Computed values

Formula; Symmetry; Case; Method; Remark; Result
MgFe6Ge4; R-3m; (10-11) surface, 8.4 Å film; DFT (PBEsol); -; "N(E) within ~0.2 eV of E_F 0.930 states/eV per atom; spin polarization around the Fermi energy -37.38 %; highest spin moment of any atom 2.034 μB"
Mg₂Ru₂Sn; -; thin film exposing the (100) face, around 10 Å in thickness, indices relative to the ordered structure's axes, outermost Mg exchanged for Zn; r2SCAN meta-GGA; doubtful: the cells may be in different spin or electronic states, so their differences needn't come from the stated change; N(E) within ~0.2 eV of E_F 0.593 states/eV per atom
LaAgCu; -; thin film exposing the (110) face, around 8 Å in thickness, indices relative to the ordered structure's axes, outermost La exchanged for Lu; r2SCAN meta-GGA; -; N(E) within ~0.2 eV of E_F 0.624 states/eV per atom
(1 1 0) cubic MnCoPtAl surface; #216; thickness t = 4.2 Å; r2SCAN meta-GGA; -; "N(E) within ~0.2 eV of E_F 0.551 states/eV per atom; highest spin moment of any atom 4.054 μB"
(1 0 0) tetragonal RhPt surface; #129; thickness t = 10.9 Å; r2SCAN meta-GGA; -; N(E) within ~0.2 eV of E_F 1.697 states/eV per atom
TiPdCuIn; F-43m; (110) surface, 8.9 Å film; r2SCAN meta-GGA; -; N(E) within ~0.2 eV of E_F 0.733 states/eV per atom
tetragonal Mg₄GaSn₅; #123; -; DFT-LDA; -; N(E) within ~0.2 eV of E_F 0.405 states/eV per atom
Y2NiIn; P4/mmm; (110) surface, 7.2 Å film; DFT-LDA; -; N(E) within ~0.2 eV of E_F 0.865 states/eV per atom
Pt2AuZn6; C2/m; (001) surface, 15.7 Å film; HSE06 hybrid DFT; -; N(E) within ~0.2 eV of E_F 0.184 states/eV per atom
(1 0 0) orthorhombic Mg₅Sb surface; #65; thickness t = 8.9 Å; DFT (PBEsol); doubtful: the k-mesh, or the interpolation on it, may be too coarse; N(E) within ~0.2 eV of E_F 0.432 states/eV per atom
(1 1 0) tetragonal Mn₃Au₄ surface; #139; thickness t = 4.7 Å; DFT (PBEsol); not the ground state; "N(E) within ~0.2 eV of E_F 0.628 states/eV per atom; spin polarization around the Fermi energy -41.65 %; highest spin moment of any atom 4.091 μB"
Au₄CuGa; -; thin film exposing the (010) face, ~11 Å thick ({001} of the parent tetragonal lattice); HSEsol; -; N(E) within ~0.2 eV of E_F 0.285 states/eV per atom
(11-20) rhombohedral Ta₂RuCoSi₂ surface; #166; thickness t = 3.9 Å; HISS+SOC; -; N(E) within ~0.2 eV of E_F 0.712 states/eV per atom
tetragonal Ru₂Ir₃Zn; #123; -; r2SCAN+SOC; -; N(E) within ~0.2 eV of E_F 0.680 states/eV per atom
(0 0 1) tetragonal ErTiGe surface; #129; thickness t = 7.6 Å; LDA+U; -; "N(E) within ~0.2 eV of E_F 2.194 states/eV per atom; spin polarization around the Fermi energy -42.95 %; highest spin moment of any atom 2.250 μB"
(1 1 0) tetragonal Ag₃CuAl₂ surface; #99; thickness t = 4.3 Å; HSEsol; doubtful; N(E) within ~0.2 eV of E_F 0.339 states/eV per atom
Pt; -; (111) film, about 9 Å thick; r2SCAN meta-GGA; -; N(E) within ~0.2 eV of E_F 1.760 states/eV per atom
(1 1 0) tetragonal AgCu₇ surface; #123; thickness t = 5.5 Å; DFT (PBEsol); doubtful; N(E) within ~0.2 eV of E_F 0.315 states/eV per atom
Nb2CSb; R-3m; (11-20) surface, 11.4 Å film; HSE12s; -; N(E) within ~0.2 eV of E_F 0.524 states/eV per atom
Pt7Au2; P-31m; -; TM; -; N(E) within ~0.2 eV of E_F 1.330 states/eV per atom
(1 1 0) cubic VCr₂Mn surface; #216; thickness t = 6.0 Å; rMS-RPBEl; doubtful: the run may have ended in a false, metastable or unconverged electronic or spin state; "N(E) within ~0.2 eV of E_F 0.967 states/eV per atom; spin polarization around the Fermi energy 16.16 %; highest spin moment of any atom 3.712 μB"
(1 0 0) monoclinic Pd₅Ni₇ surface; #12; thickness t = 17.5 Å; DFT (PBEsol); -; "N(E) within ~0.2 eV of E_F 1.690 states/eV per atom; spin polarization around the Fermi energy -78.98 %; highest spin moment of any atom 0.850 μB"
(11-20) hexagonal Zr₄InC₂S surface; #187; thickness t = 5.0 Å; HSE06 hybrid DFT; -; N(E) within ~0.2 eV of E_F 0.517 states/eV per atom
(0 1 0) monoclinic Ba₆PN₂ surface; #12; thickness t = 4.1 Å; DFT (PBEsol); -; N(E) within ~0.2 eV of E_F 0.535 states/eV per atom